K4PtPdC4 (space group P-3m1) by PET-OMat-S (machine-learned potential) => stiffness matrix element C44 5.47 GPa
InGa2As3 (space group I-4m2, No. 119) by LDA (remark: doubtful) => stiffness matrix element C44 46.67 GPa, Voigt-Reuss-Hill Poisson ratio ν_VRH 0.267, H_V (empirical estimate) 5.479 GPa, longitudinal wave velocity of the polycrystalline aggregate 4.541 km/s, v_t (polycrystal) 2.561 km/s, θ_D^el 294.2 K
B2 rhodium aluminide (space group Pm-3m, No. 221) by r2SCAN => stiffness matrix element C44 122.3 GPa, Voigt-Reuss-Hill Poisson ratio ν_VRH 0.289, longitudinal wave velocity of the polycrystalline aggregate 6.618 km/s, v_t (polycrystal) 3.608 km/s, θ_D^el 506.9 K
fcc copper by PBE => stiffness matrix element C44 76.68 GPa [experimental value: C44 = 75.3 GPa (fcc)]
NiCu3Al (space group R3m, No. 160) by EAM (force field) => stiffness matrix element C44 21.39 GPa, Voigt-Reuss-Hill Poisson ratio ν_VRH 0.347, longitudinal wave velocity of the polycrystalline aggregate 4.123 km/s, v_t (polycrystal) 1.996 km/s, θ_D^el 287.2 K
BAl3AsSb3 (space group R3m) by SevenNet-l3i5 (machine-learned potential) => stiffness matrix element C44 22.82 GPa, Voigt-Reuss-Hill Poisson ratio ν_VRH 0.313, H_V (empirical estimate) 3.832 GPa, longitudinal wave velocity of the polycrystalline aggregate 4.654 km/s, v_t (polycrystal) 2.429 km/s, θ_D^el 274.3 K
ZnSiSb2 (space group R3m, No. 160) by MACE-MPA-0 (machine-learned potential) => stiffness matrix element C44 10.87 GPa, Voigt-Reuss-Hill Poisson ratio ν_VRH 0.360, longitudinal wave velocity of the polycrystalline aggregate 3.626 km/s, v_t (polycrystal) 1.694 km/s, θ_D^el 185.4 K
wurtzite zinc(II) selenide (space group P6_3mc, No. 186) by PET-OMat-S (machine-learned potential) => stiffness matrix element C44 22.94 GPa, Voigt-Reuss-Hill Poisson ratio ν_VRH 0.293, longitudinal wave velocity of the polycrystalline aggregate 4.248 km/s, v_t (polycrystal) 2.297 km/s, θ_D^el 265.9 K [experimental value: ZnSe (F-43m): Poisson's ratio = 0.29, longitudinal speed of sound = 4.27 km/s (298 K), transverse speed of sound = 2.46 km/s; ZnSe (cubic, F-43m): Debye temperature = 270 K (single crystal)]
BiIn2GaO6 (space group R3, No. 146) by MACE-MPA-0+D3(BJ) (machine-learned potential) => stiffness matrix element C44 52.36 GPa, Voigt-Reuss-Hill Poisson ratio ν_VRH 0.328, longitudinal wave velocity of the polycrystalline aggregate 5.185 km/s, v_t (polycrystal) 2.626 km/s, θ_D^el 375.0 K
wurtzite AlP (space group P63mc) by MACE-MPA-0 (machine-learned potential) => stiffness matrix element C44 36.48 GPa, Voigt-Reuss-Hill Poisson ratio ν_VRH 0.297, H_V (empirical estimate) 6.500 GPa, longitudinal wave velocity of the polycrystalline aggregate 8.032 km/s, v_t (polycrystal) 4.313 km/s, θ_D^el 521.4 K [experimental value: AlP (F-43m): Debye temperature = 687 K (300 K); AlP (zincblende, F-43m): Knoop hardness = 500 kgf/mm²]
Hg2SSe (space group P3m1, No. 156) by PET-OMAD-S (machine-learned potential) => stiffness matrix element C44 11.93 GPa, Voigt-Reuss-Hill Poisson ratio ν_VRH 0.383, longitudinal wave velocity of the polycrystalline aggregate 3.020 km/s, v_t (polycrystal) 1.317 km/s, θ_D^el 147.6 K
zinc germanium dinitride (space group R3m, No. 160) by LDA => stiffness matrix element C44 71.93 GPa
cubic perovskite cesium trichlorostannate by PBEsol => stiffness matrix element C44 5.67 GPa, Voigt-Reuss-Hill Poisson ratio ν_VRH 0.317, longitudinal wave velocity of the polycrystalline aggregate 3.371 km/s, v_t (polycrystal) 1.746 km/s, θ_D^el 181.1 K
Ti3Co3GeSi2 (space group P-62m, No. 189) by SevenNet-l3i5 (machine-learned potential) => stiffness matrix element C44 82.69 GPa, Voigt-Reuss-Hill Poisson ratio ν_VRH 0.312, longitudinal wave velocity of the polycrystalline aggregate 6.247 km/s, v_t (polycrystal) 3.268 km/s, θ_D^el 460.6 K
MoAl3 (space group I4/mmm) by PBE => stiffness matrix element C44 90.54 GPa
TaNbP2 (space group P3m1, No. 156) by MACE-MPA-0 (machine-learned potential) => stiffness matrix element C44 73.24 GPa, Voigt-Reuss-Hill Poisson ratio ν_VRH 0.277, longitudinal wave velocity of the polycrystalline aggregate 5.474 km/s, v_t (polycrystal) 3.039 km/s, θ_D^el 401.9 K